DFT results

the reaction CH3CH2CH2CH2* → CH3CH2CH2CH* + H* on Al-terminated Al3Ti(110) was studied in r2SCAN+rVV10//rev-vdW-DF2 (remark: the same calculation in rev-vdW-DF2 missed its lab check), where its forward activation barrier from the adsorbed reactant equals 1.01 eV.